Relaxed structures from a DFT study of interstitial H near the interface of Si3N4 on the polar faces of GaN

They can include metastable forms and reference structures, such as a clean host or a free molecule. Learned potentials proposed many of the starting structures, and made any amorphous part.

A periodic cell (Ga75H22N146Si50, net moment 1 μB), relaxed in r2SCAN:
293
Lattice="11.4786 0 0 -0.4415 11.4701 0 -0.2932 -0.2245 23.9293" pbc="T T T"
H 7.226 10.302 0.022
N 10.157 1.238 0.444
N 0.028 6.636 0.547
N 9.18 4.41 0.687
N 1.681 0.437 0.833
N 6.988 1.969 0.792
N 3.837 2.72 0.845
N 0.758 3.572 0.842
N 6.131 4.985 0.769
N 2.163 8.86 0.828
N 10.534 9.639 0.78
N 4.298 11.096 0.785
N 3.054 5.779 0.859
N 8.299 7.359 0.927
N 5.26 8.081 0.891
N 7.41 10.406 1.009
Ga 8.732 2.503 1.256
Ga 9.226 10.975 1.314
Ga 0.399 1.682 1.361
Ga 5.69 3.174 1.413
Ga 10.945 4.879 1.425
Ga 4.747 6.265 1.416
Ga 1.781 7.032 1.366
Ga 10.129 7.845 1.351
Ga 0.836 10.187 1.383
Ga 6.525 0.278 1.452
Ga 3.366 0.906 1.456
Ga 2.58 4.091 1.47
Ga 7.844 5.565 1.466
Ga 3.912 9.341 1.49
Ga 6.993 8.617 1.56
N 0.348 1.741 3.335
N 8.789 2.506 3.267
N 10.96 4.832 3.341
N 1.686 7.087 3.348
N 10.099 7.845 3.311
N 9.212 10.937 3.291
N 6.527 0.198 3.401
N 3.466 0.948 3.404
N 5.648 3.26 3.37
N 2.564 4.002 3.409
N 7.869 5.548 3.383
N 4.809 6.316 3.384
N 3.904 9.363 3.407
N 0.808 10.123 3.356
N 6.995 8.611 3.462
Ga 1.674 0.45 3.987
Ga 10.082 1.235 3.988
Ga 7.007 1.997 3.963
Ga 3.895 2.733 4.03
Ga 0.795 3.509 3.998
Ga 9.204 4.266 3.987
Ga 6.096 5.029 4.022
Ga 3.018 5.806 3.985
Ga -0.058 6.601 4.017
Ga 8.345 7.334 4.019
Ga 2.116 8.86 4.015
Ga 10.522 9.646 3.971
Ga 7.449 10.426 4.006
Ga 5.222 8.082 4.057
Ga 4.337 11.156 4.053
N 7.001 1.985 5.93
N 9.207 4.268 5.937
N 3.015 5.799 5.947
N 10.515 9.641 5.93
N 1.677 0.453 5.959
N 10.079 1.217 5.95
N 3.894 2.737 5.98
N 0.799 3.507 5.952
N 6.108 5.028 5.963
N -0.073 6.576 5.963
N 8.334 7.336 5.959
N 5.218 8.09 5.99
N 2.125 8.867 5.961
N 7.444 10.408 5.957
N 4.334 11.155 5.995
Ga 6.551 0.207 6.594
Ga 3.438 0.958 6.621
Ga 0.363 1.728 6.615
Ga 8.756 2.486 6.591
Ga 5.667 3.239 6.593
Ga 2.567 4.017 6.598
Ga 10.97 4.782 6.596
Ga 7.877 5.544 6.568
Ga 4.776 6.294 6.599
Ga 1.706 7.079 6.591
Ga 10.094 7.87 6.596
Ga 6.995 8.618 6.574
Ga 3.886 9.367 6.609
Ga 0.799 10.14 6.604
Ga 9.205 10.906 6.609
N 8.752 2.488 8.547
N 5.66 3.23 8.544
N 7.872 5.55 8.508
N 4.779 6.279 8.546
N 1.711 7.078 8.534
N 10.098 7.888 8.546
N 6.986 8.614 8.519
N 6.538 0.195 8.552
N 3.434 0.952 8.581
N 0.363 1.724 8.585
N 2.566 4.008 8.558
N 10.98 4.781 8.553
N 3.884 9.352 8.551
N 0.805 10.127 8.568
N 9.199 10.898 8.572
Ga 9.195 4.286 9.145
Ga -0.059 6.592 9.133
Ga 8.325 7.341 9.114
Ga 5.221 8.073 9.134
Ga 1.673 0.427 9.243
Ga 10.071 1.214 9.206
Ga 6.987 1.974 9.194
Ga 3.891 2.742 9.207
Ga 0.824 3.499 9.24
Ga 6.117 5.008 9.159
Ga 3.005 5.788 9.198
Ga 2.125 8.852 9.213
Ga 7.419 10.391 9.18
Ga 4.322 11.133 9.18
Ga 10.538 9.663 9.266
N 8.336 7.354 11.034
N 9.192 4.318 11.083
N 6.132 4.979 11.114
N 2.999 5.787 11.147
N -0.058 6.62 11.059
N 5.229 8.034 11.072
N 7.393 10.382 11.142
N 4.291 11.086 11.135
N 1.651 0.4 11.215
N 10.04 1.211 11.159
N 6.991 1.961 11.159
N 3.891 2.74 11.168
N 0.823 3.508 11.248
N 2.14 8.823 11.175
N 10.548 9.705 11.29
Ga 10.968 4.854 11.631
Ga 8.76 2.527 11.742
Ga 7.856 5.609 11.717
Ga 4.788 6.247 11.707
Ga 10.085 7.875 11.716
Ga 6.981 8.568 11.675
Ga 3.922 9.276 11.744
Ga 6.478 0.171 11.761
Ga 3.423 0.933 11.781
Ga 5.662 3.208 11.782
Ga 1.678 7.043 11.813
Ga 9.116 10.939 11.825
Ga 0.33 1.691 11.861
Ga 2.607 4.033 11.922
Ga 0.914 10.09 11.993
H 0.196 1.517 13.404
N 6.171 0.196 13.623
H 3.806 1.221 13.607
N 8.979 2.971 13.569
N 10.829 5.226 13.598
N 5.028 6.132 13.604
N 9.998 7.823 13.623
N 7 8.261 13.572
N 8.097 5.774 13.662
N 1.418 7.136 13.745
N 4.071 8.706 13.746
N 5.558 3.154 13.845
N 3.006 4.283 13.791
H 8.192 9.863 13.778
N 8.482 10.851 13.846
H 0.036 4.562 13.995
Si 9.216 4.603 14.002
N 1.563 9.816 13.967
H 6.546 3.251 14.09
H 4.27 9.636 14.143
Si 8.407 7.415 14.155
Si 5.506 7.636 14.195
Si 4.614 4.663 14.341
Si -0.201 6.871 14.265
Si 5.109 1.286 14.435
H 0.51 2.664 14.45
Si 2.397 8.349 14.488
H 9.297 10.8 14.493
Si 7.438 -0.035 14.743
N 0.629 3.444 15.107
Si 8.772 2.367 15.164
Si 2.248 3.935 15.256
Si 0.898 10.595 15.264
N 1.516 0.805 15.531
N 7.47 1.467 15.52
N 9.19 4.116 15.705
N 10.672 10.637 15.702
N 3.387 2.714 15.855
N 5.708 7.685 15.904
N 8.469 7.9 15.85
N 6.557 10.243 15.911
N 4.585 0.401 15.957
N 10.218 1.899 16.005
N -0.393 6.796 16.013
N 4.733 4.818 16.085
Si 10.805 3.47 16.212
N 2.82 8.05 16.176
Si -0.086 0.778 16.321
Si 2.989 1.169 16.339
H 8.766 4.724 16.399
N 1.988 5.28 16.395
Si 7.037 8.66 16.424
Si 9.79 7.589 16.9
Si 4.391 7.933 16.91
N 1.298 10.022 16.908
Si 5.254 10.859 16.941
H 6.393 1.995 17.04
Si 4.557 3.328 16.985
Si 3.483 5.395 17.206
Si 0.544 5.811 17.155
Si -0.352 10.177 17.319
N -0.363 4.281 17.622
Si 2.524 9.167 17.62
N 4.258 9.561 17.572
N 5.696 2.332 17.718
H 6.823 6.039 17.832
N -0.126 0.288 18.036
N 2.541 1.383 17.963
N 10.298 8.907 17.955
N 9.4 6.429 18.084
N 4.092 6.696 18.105
N 7.095 8.785 18.147
N 6.85 0.115 18.197
N 3.512 4.001 18.195
H 1.977 0.657 18.38
N 0.619 6.778 18.596
H 8.756 2.152 18.698
Si 7.931 5.998 18.8
Si 7.375 10.368 18.893
Si 2.67 2.757 18.959
N 9.682 2.219 19.115
Si 10.08 3.903 19.07
Si 5.921 1.27 19.16
N 8.362 4.424 19.33
Si 10.376 0.683 19.438
Si 10.574 6.53 19.369
N 2.114 8.859 19.354
N 8.98 10.679 19.52
Si 6.503 8.134 19.715
Si 10.109 9.302 19.66
Si 4.287 6.283 19.834
N 4.972 -0.057 19.961
N 1.289 3.045 19.976
Si 1.613 7.282 19.963
N 3.804 2.315 20.141
N 10.937 5 20.081
N 5.434 4.904 20.17
N 7.499 6.866 20.245
N 2.571 5.868 20.279
N 9.898 7.774 20.323
N 4.899 7.927 20.28
N 6.641 9.755 20.325
N 6.402 2.478 20.369
Si 7.119 4.041 20.44
N 2.14 0.327 20.524
Si 1.129 4.669 20.63
N -0.027 9.89 20.615
Si 1.72 10.072 20.6
Si 3.774 0.75 20.807
Si 4.9 3.372 20.767
Si 4.781 9.743 20.812
N 10.992 0.939 21.148
Si 1.13 1.606 21.069
H -0.386 10.703 21.132
Si 8.694 7.374 21.477
H 0.169 8.241 21.533
N 0.706 7.375 21.573
N 3.139 9.881 21.688
Si 7.261 10.099 21.924
N 8.362 0.291 22.15
N 7.367 4.307 22.175
N 0.773 4.839 22.333
N 8.207 8.75 22.323
N 4.522 3.644 22.422
N 9.546 6.03 22.366
N 5.531 10.154 22.41
H 7.565 0.824 22.52
N 4.08 0.946 22.481
Si 9.803 1.263 22.512
N 1.678 2.313 22.545
N 10.123 3.041 22.521
H 5.503 6.125 22.568
Si -0.165 6.246 22.661
Si 8.97 4.4 22.844
Si 5.791 4.728 22.952
Si 4.051 10.834 22.968
Si 3.431 2.413 23.056
Si 0.38 3.36 23.052
H 1.928 8.632 23.736
H 10.168 9.396 23.688
H 7.951 7.284 23.846
H 5.006 7.909 23.8

A periodic cell (Ga75H22N146Si50, charge -1), relaxed in r2SCAN:
293
Lattice="11.4786 0 0 -0.4415 11.4701 0 -0.2932 -0.2245 23.9293" pbc="T T T"
H 7.237 10.314 0.023
N 10.167 1.228 0.45
N 0.037 6.625 0.554
N 9.19 4.403 0.684
N 1.694 0.43 0.845
N 7.001 1.965 0.799
N 3.849 2.714 0.842
N 0.767 3.562 0.846
N 6.141 4.979 0.76
N 2.174 8.855 0.831
N 10.545 9.634 0.783
N 4.316 11.089 0.79
N 3.064 5.775 0.865
N 8.31 7.356 0.925
N 5.271 8.078 0.89
N 7.423 10.405 1.012
Ga 8.745 2.499 1.252
Ga 10.139 7.839 1.35
Ga 9.238 10.971 1.318
Ga 0.409 1.675 1.365
Ga 5.701 3.173 1.409
Ga 10.955 4.872 1.422
Ga 4.761 6.259 1.409
Ga 1.79 7.028 1.366
Ga 0.848 10.18 1.387
Ga 6.538 0.275 1.455
Ga 3.382 0.9 1.454
Ga 2.591 4.084 1.465
Ga 7.853 5.561 1.458
Ga 3.924 9.337 1.494
Ga 7.005 8.615 1.556
N 0.36 1.742 3.339
N 8.801 2.507 3.269
N 10.97 4.834 3.341
N 1.698 7.091 3.349
N 10.108 7.849 3.31
N 9.224 10.939 3.296
N 6.539 0.2 3.405
N 3.479 0.949 3.404
N 5.661 3.263 3.368
N 2.576 4.004 3.406
N 7.879 5.552 3.378
N 4.822 6.318 3.38
N 3.915 9.364 3.411
N 0.819 10.123 3.36
N 7.006 8.614 3.459
Ga 1.686 0.451 3.989
Ga 10.094 1.239 3.993
Ga 7.018 1.999 3.967
Ga 3.908 2.736 4.027
Ga 0.807 3.512 3.999
Ga 9.213 4.269 3.986
Ga 6.107 5.032 4.024
Ga 3.031 5.81 3.982
Ga -0.048 6.605 4.015
Ga 8.354 7.337 4.02
Ga 2.126 8.863 4.022
Ga 10.534 9.649 3.978
Ga 7.46 10.428 4.01
Ga 5.235 8.084 4.06
Ga 4.35 11.159 4.057
N 7.011 1.991 5.934
N 9.213 4.278 5.934
N 3.028 5.812 5.942
N 10.527 9.652 5.933
N 1.689 0.462 5.957
N 10.091 1.228 5.951
N 3.908 2.747 5.973
N 0.811 3.518 5.95
N 6.116 5.036 5.963
N -0.064 6.59 5.956
N 8.343 7.348 5.958
N 5.232 8.098 5.991
N 2.133 8.879 5.967
N 7.455 10.417 5.958
N 4.348 11.163 5.996
Ga 6.564 0.212 6.609
Ga 3.45 0.969 6.619
Ga 0.377 1.738 6.621
Ga 8.765 2.496 6.598
Ga 5.677 3.247 6.601
Ga 2.584 4.03 6.596
Ga 10.978 4.798 6.589
Ga 7.885 5.557 6.573
Ga 4.787 6.304 6.61
Ga 1.714 7.087 6.594
Ga 10.103 7.882 6.605
Ga 7.006 8.63 6.589
Ga 3.899 9.375 6.613
Ga 0.808 10.154 6.621
Ga 9.215 10.917 6.616
N 8.759 2.501 8.546
N 5.671 3.241 8.548
N 2.587 4.031 8.545
N 10.985 4.809 8.531
N 7.878 5.57 8.507
N 1.718 7.09 8.53
N 10.106 7.909 8.547
N 6.998 8.636 8.528
N 3.897 9.362 8.546
N 6.55 0.2 8.564
N 3.449 0.973 8.565
N 0.382 1.743 8.583
N 4.79 6.295 8.554
N 0.812 10.151 8.583
N 9.209 10.92 8.566
Ga 9.206 4.306 9.14
Ga -0.054 6.614 9.148
Ga 8.334 7.36 9.133
Ga 10.086 1.229 9.219
Ga 6.994 1.98 9.208
Ga 3.897 2.756 9.22
Ga 0.835 3.539 9.214
Ga 6.128 5.02 9.173
Ga 3.013 5.808 9.213
Ga 5.236 8.09 9.157
Ga 2.138 8.862 9.212
Ga 7.447 10.408 9.219
Ga 4.32 11.147 9.184
Ga 1.703 0.455 9.259
Ga 10.531 9.689 9.29
N 8.342 7.381 11.046
N 9.2 4.348 11.06
N 6.14 4.985 11.122
N -0.054 6.653 11.067
N 5.243 8.053 11.092
N 4.271 11.101 11.111
N 1.701 0.446 11.218
N 10.072 1.25 11.153
N 6.993 1.962 11.171
N 3.891 2.761 11.167
N 0.837 3.58 11.177
N 3.005 5.812 11.158
N 2.155 8.832 11.155
N 7.428 10.404 11.174
N 10.527 9.745 11.285
Ga 8.778 2.566 11.725
Ga 10.964 4.884 11.657
Ga 7.872 5.628 11.729
Ga 4.797 6.255 11.722
Ga 10.092 7.915 11.735
Ga 6.999 8.601 11.716
Ga 6.471 0.158 11.755
Ga 0.365 1.769 11.794
Ga 5.661 3.209 11.792
Ga 1.682 7.071 11.844
Ga 3.927 9.295 11.772
Ga 3.467 0.963 11.857
Ga 2.596 4.055 11.925
Ga 0.905 10.106 11.926
Ga 9.114 11.031 12.001
H 0.331 1.871 13.325
H 3.617 1.09 13.432
H -0.347 11.277 13.387
N 6.012 -0.045 13.57
N 8.932 2.966 13.571
N 10.804 5.213 13.592
N 8.096 5.794 13.641
N 4.995 6.083 13.62
N 10.014 7.845 13.643
N 6.978 8.271 13.604
N 8.927 0.053 13.847
N 2.923 4.236 13.81
N 1.416 7.175 13.77
N 4.059 8.69 13.768
N 5.543 3.103 13.863
N 1.583 9.849 13.906
H -0.011 4.548 14.025
H 6.514 3.335 14.107
Si 9.15 4.579 14.099
H 4.304 9.632 14.121
Si 8.413 7.434 14.156
Si 5.487 7.595 14.207
Si -0.198 6.847 14.275
Si 4.532 4.613 14.351
H 0.394 2.693 14.453
Si 2.372 8.418 14.529
Si 0.495 10.909 14.548
Si 5.568 1.277 14.625
Si 6.958 11.161 14.573
Si 8.803 1.645 14.655
N 0.51 3.41 15.18
N 7.213 1.354 15.293
Si 2.157 3.835 15.286
N 1.361 0.789 15.502
H 9.802 10.151 15.47
N 10.693 10.559 15.741
N 9.193 4.356 15.768
N 4.616 0.38 15.941
N 10.029 1.82 15.923
N 3.292 2.6 15.858
N 5.7 7.615 15.92
N 8.509 7.899 15.864
N 6.597 10.156 15.914
N -0.363 6.784 16.026
N 4.676 4.729 16.079
Si 10.573 3.446 16.186
N 2.784 8.113 16.22
Si 2.903 1.003 16.327
Si -0.187 0.807 16.356
N 1.963 5.222 16.401
H 9.08 5.163 16.366
Si 7.044 8.581 16.443
Si 9.856 7.61 16.91
Si 4.372 7.902 16.913
Si 5.289 10.825 16.921
Si 4.469 3.229 16.965
H 6.396 2.018 17.053
Si 3.461 5.34 17.203
Si 0.518 5.728 17.16
N 1.55 10.353 17.23
Si -0.074 10.216 17.385
N 11.059 4.189 17.629
N 4.35 9.514 17.613
N 5.669 2.305 17.719
Si 2.599 9.222 17.703
H 6.834 6.044 17.837
N 10.459 8.936 17.923
N -0.173 0.316 18.016
N 2.52 1.365 17.959
N 9.421 6.461 18.094
N 4.076 6.65 18.096
N 6.886 0.094 18.182
N 3.488 3.961 18.202
N 7.134 8.742 18.16
H 2.149 0.575 18.46
H 8.758 2.118 18.648
N 0.639 6.708 18.611
Si 7.953 5.991 18.79
Si 7.397 10.334 18.887
Si 2.645 2.724 18.956
Si 5.936 1.241 19.14
Si 10.069 3.866 19.069
N 9.634 2.186 19.161
N 8.365 4.419 19.327
Si 10.36 0.664 19.44
Si 10.593 6.498 19.378
N 2.187 8.78 19.422
N 9.002 10.635 19.517
Si 10.16 9.283 19.621
Si 6.52 8.104 19.719
Si 4.291 6.25 19.822
N 4.987 -0.08 19.962
N 1.277 3.008 19.993
Si 1.639 7.226 19.973
N 10.928 4.963 20.096
N 3.784 2.295 20.152
N 5.442 4.881 20.166
N 2.587 5.814 20.302
N 7.522 6.846 20.253
N 9.925 7.766 20.313
N 4.918 7.891 20.282
N 6.653 9.732 20.324
N 6.401 2.457 20.357
Si 7.119 4.024 20.422
N 2.162 0.289 20.549
Si 1.126 4.632 20.632
N 0.007 9.87 20.594
Si 1.752 10.028 20.608
Si 4.899 3.349 20.749
Si 3.792 0.732 20.811
Si 4.8 9.715 20.814
Si 1.142 1.572 21.075
H -0.359 10.678 21.114
N 10.999 0.909 21.155
Si 8.718 7.366 21.466
H 0.183 8.21 21.529
N 0.718 7.343 21.586
N 3.168 9.857 21.713
Si 7.282 10.078 21.919
N 8.377 0.272 22.149
N 7.376 4.284 22.167
N 0.779 4.815 22.342
N 8.229 8.733 22.329
N 4.533 3.626 22.414
N 9.557 6.019 22.37
N 5.558 10.136 22.417
H 7.572 0.811 22.489
N 4.105 0.931 22.487
Si 9.814 1.246 22.505
N 10.131 3.02 22.527
N 1.686 2.285 22.556
H 5.515 6.112 22.559
Si -0.156 6.224 22.662
Si 8.978 4.387 22.834
Si 5.802 4.712 22.936
Si 3.444 2.398 23.048
Si 4.077 10.818 22.969
Si 0.389 3.337 23.054
H 1.942 8.63 23.738
H 10.176 9.391 23.691
H 7.966 7.288 23.843
H 5.015 7.911 23.8

A periodic cell (Ga75H22N146Si50, charge +1), relaxed in HSE06:
293
Lattice="11.4786 0 0 -0.4415 11.4701 0 -0.2932 -0.2245 23.9293" pbc="T T T"
H 7.248 10.297 0.023
N 10.162 1.229 0.442
N 0.03 6.63 0.538
N 9.184 4.404 0.683
N 6.995 1.965 0.815
N 3.84 2.713 0.836
N 0.762 3.565 0.833
N 6.131 4.98 0.76
N 2.167 8.857 0.838
N 10.539 9.635 0.791
N 4.305 11.088 0.775
N 1.687 0.432 0.86
N 3.056 5.777 0.884
N 8.307 7.357 0.93
N 5.267 8.078 0.901
N 7.419 10.401 1.011
Ga 8.74 2.499 1.251
Ga 9.232 10.971 1.319
Ga 6.531 0.27 1.448
Ga 0.404 1.68 1.358
Ga 5.692 3.173 1.408
Ga 10.952 4.874 1.413
Ga 4.754 6.262 1.416
Ga 1.781 7.03 1.366
Ga 10.135 7.84 1.352
Ga 0.842 10.182 1.394
Ga 3.377 0.901 1.453
Ga 2.583 4.083 1.464
Ga 7.846 5.561 1.455
Ga 3.918 9.337 1.494
Ga 7.001 8.614 1.564
N 0.355 1.743 3.338
N 8.799 2.506 3.271
N 10.968 4.834 3.336
N 10.107 7.847 3.316
N 9.221 10.938 3.301
N 6.535 0.195 3.402
N 3.478 0.948 3.405
N 5.655 3.262 3.369
N 2.571 4.001 3.408
N 7.877 5.55 3.379
N 4.817 6.317 3.388
N 1.691 7.091 3.354
N 3.911 9.365 3.414
N 0.815 10.123 3.368
N 7.005 8.613 3.468
Ga 1.684 0.453 3.979
Ga 10.092 1.238 3.988
Ga 7.014 1.997 3.95
Ga 3.903 2.735 4.024
Ga 0.803 3.511 3.993
Ga 9.212 4.269 3.977
Ga 6.104 5.03 4.017
Ga 3.025 5.806 3.974
Ga -0.051 6.602 4.015
Ga 8.353 7.334 4.016
Ga 2.123 8.862 4.02
Ga 10.531 9.647 3.975
Ga 7.457 10.428 4.005
Ga 5.23 8.084 4.056
Ga 4.346 11.158 4.053
N 7.009 1.988 5.928
N 9.217 4.277 5.934
N 3.024 5.806 5.946
N 10.529 9.648 5.941
N 1.69 0.458 5.959
N 10.094 1.225 5.956
N 3.904 2.744 5.977
N 0.81 3.512 5.953
N 6.118 5.034 5.963
N -0.065 6.584 5.967
N 8.345 7.345 5.962
N 5.228 8.096 5.994
N 2.132 8.876 5.972
N 7.456 10.415 5.961
N 4.345 11.16 5.999
Ga 6.561 0.211 6.591
Ga 3.448 0.967 6.612
Ga 0.382 1.733 6.612
Ga 8.763 2.494 6.576
Ga 5.675 3.244 6.584
Ga 2.579 4.025 6.59
Ga 10.982 4.788 6.584
Ga 7.885 5.553 6.558
Ga 4.785 6.3 6.592
Ga 1.716 7.085 6.586
Ga 10.105 7.878 6.597
Ga 7.005 8.626 6.571
Ga 3.897 9.372 6.606
Ga 0.812 10.153 6.61
Ga 9.216 10.914 6.603
N 8.76 2.5 8.535
N 5.67 3.238 8.541
N 10.995 4.791 8.544
N 7.882 5.567 8.504
N 4.791 6.289 8.545
N 1.721 7.088 8.536
N 6.998 8.629 8.523
N 6.55 0.197 8.558
N 3.449 0.968 8.573
N 0.392 1.729 8.591
N 2.581 4.02 8.554
N 10.112 7.905 8.561
N 3.895 9.358 8.551
N 0.819 10.15 8.592
N 9.215 10.912 8.573
Ga 9.207 4.3 9.116
Ga 6.128 5.016 9.147
Ga -0.046 6.598 9.123
Ga 8.331 7.356 9.106
Ga 5.234 8.082 9.132
Ga 10.089 1.235 9.18
Ga 6.994 1.98 9.179
Ga 3.901 2.752 9.205
Ga 0.84 3.513 9.226
Ga 3.019 5.799 9.19
Ga 2.138 8.86 9.209
Ga 7.441 10.401 9.178
Ga 4.322 11.144 9.167
Ga 1.712 0.447 9.269
Ga 10.549 9.688 9.262
N 9.205 4.342 11.049
N 8.348 7.379 11.04
N 10.067 1.251 11.126
N 6.147 4.984 11.107
N 3.01 5.802 11.142
N -0.054 6.633 11.063
N 5.25 8.044 11.076
N 4.281 11.093 11.108
N 6.996 1.963 11.153
N 3.9 2.759 11.166
N 0.836 3.529 11.232
N 2.148 8.832 11.176
N 7.428 10.395 11.157
N 1.723 0.431 11.257
N 10.553 9.743 11.34
Ga 10.969 4.855 11.628
Ga 10.098 7.895 11.645
Ga 6.474 0.161 11.714
Ga 8.773 2.565 11.686
Ga 7.875 5.616 11.689
Ga 4.802 6.249 11.703
Ga 6.994 8.59 11.693
Ga 3.936 9.283 11.735
Ga 0.357 1.714 11.839
Ga 5.668 3.216 11.769
Ga 1.69 7.052 11.803
Ga 9.118 11.02 11.842
Ga 3.497 0.967 11.851
Ga 2.612 4.051 11.917
Ga 0.947 10.117 11.989
H 3.762 1.118 13.441
H 0.209 1.516 13.382
N 6.101 0.006 13.549
N 8.949 2.957 13.541
N 10.804 5.208 13.578
N 8.139 5.791 13.61
N 5.026 6.091 13.602
N 6.973 8.272 13.592
N 1.418 7.123 13.741
N 10.015 7.837 13.653
N 4.057 8.679 13.74
N 2.946 4.282 13.797
N 9.016 0.008 13.933
N 5.569 3.128 13.866
H -0.011 4.529 14.002
H 10.223 8.779 13.995
N 1.546 9.793 13.958
H 6.538 3.371 14.094
Si 9.169 4.563 14.078
H 4.271 9.614 14.117
Si 8.329 7.388 14.18
Si 5.477 7.604 14.197
Si -0.144 6.756 14.304
Si 4.549 4.64 14.358
H 0.454 2.651 14.452
Si 2.396 8.34 14.489
H 9.316 11.01 14.495
Si 5.585 1.333 14.575
Si 6.951 11.194 14.624
Si 8.83 1.725 14.709
N 0.549 3.406 15.134
N 7.25 1.385 15.277
Si 2.178 3.904 15.267
Si 0.914 10.594 15.26
N 1.517 0.799 15.507
N 9.216 4.321 15.74
N 10.681 10.616 15.661
N 3.364 2.735 15.84
N 8.477 7.871 15.849
N 4.651 0.458 15.9
N 10.105 1.827 15.894
N 5.699 7.646 15.904
N 6.588 10.179 15.923
N -0.39 6.772 16.019
N 4.697 4.825 16.087
Si 10.622 3.447 16.17
N 2.809 8.034 16.169
Si -0.106 0.786 16.274
Si 3.018 1.176 16.283
H 9.048 5.093 16.37
N 1.944 5.249 16.398
Si 7.031 8.599 16.445
Si 9.804 7.57 16.915
Si 4.381 7.921 16.906
N 1.295 10.019 16.893
Si 5.269 10.867 16.922
Si 4.528 3.334 16.982
H 6.409 2.046 17.067
Si 3.441 5.388 17.204
Si 0.496 5.727 17.175
Si -0.357 10.183 17.299
N 4.248 9.571 17.52
N 11.07 4.199 17.611
Si 2.517 9.156 17.606
N 5.678 2.345 17.715
H 6.814 6.04 17.839
N 2.579 1.354 17.921
N 10.303 8.902 17.933
N -0.152 0.298 17.987
N 9.399 6.414 18.088
N 4.062 6.692 18.099
N 6.839 0.117 18.173
N 3.491 3.997 18.197
N 7.086 8.765 18.151
H 2.05 0.608 18.345
N 0.601 6.739 18.587
H 8.725 2.135 18.709
Si 7.926 5.979 18.803
Si 2.677 2.722 18.941
Si 7.364 10.36 18.88
N 9.655 2.198 19.109
Si 10.062 3.877 19.056
Si 5.889 1.274 19.155
N 8.359 4.416 19.342
N 2.109 8.838 19.33
Si 10.366 0.675 19.419
Si 10.568 6.502 19.383
N 8.978 10.665 19.49
Si 10.105 9.29 19.64
Si 6.503 8.119 19.721
Si 4.279 6.268 19.825
N 4.976 -0.081 19.949
Si 1.604 7.258 19.94
N 1.311 3.024 19.971
N 3.836 2.274 20.101
N 10.936 4.966 20.073
N 5.428 4.894 20.171
N 7.498 6.852 20.246
N 2.565 5.854 20.266
N 9.891 7.765 20.312
N 4.895 7.918 20.265
N 6.641 9.747 20.315
N 6.403 2.471 20.363
Si 7.113 4.036 20.442
N 2.14 0.314 20.498
Si 1.131 4.65 20.617
N -0.026 9.884 20.577
Si 1.72 10.058 20.574
Si 3.774 0.719 20.799
Si 4.9 3.354 20.756
Si 4.782 9.733 20.801
N 10.992 0.927 21.132
Si 1.133 1.594 21.054
H -0.384 10.696 21.096
N 0.692 7.354 21.542
Si 8.691 7.364 21.471
H 0.148 8.214 21.493
N 3.14 9.882 21.664
Si 7.262 10.086 21.915
N 8.371 0.272 22.147
N 7.363 4.296 22.174
N 0.774 4.824 22.321
N 8.2 8.736 22.317
N 4.516 3.625 22.41
N 9.545 6.019 22.357
N 5.53 10.14 22.397
H 7.567 0.818 22.473
N 4.073 0.932 22.471
Si 9.807 1.25 22.506
N 1.676 2.295 22.537
N 10.122 3.025 22.521
H 5.485 6.109 22.558
Si -0.168 6.228 22.645
Si 8.97 4.389 22.838
Si 5.784 4.714 22.94
Si 3.427 2.398 23.046
Si 0.379 3.346 23.042
Si 4.054 10.823 22.956
H 1.93 8.636 23.748
H 10.179 9.396 23.702
H 5.015 7.908 23.813
H 7.962 7.291 23.85
